According to DFT (r2SCAN), tetragonal Sr2AlO3H (I4mm) (+3% biaxial strain in the (110) plane, other dimensions held) has a mean nearest-neighbor separation of 2.165 Å, a distance from strontium to the closest atom in its first coordination shell of 2.543 Å and a d_max from Sr to its first coordination shell of 2.781 Å.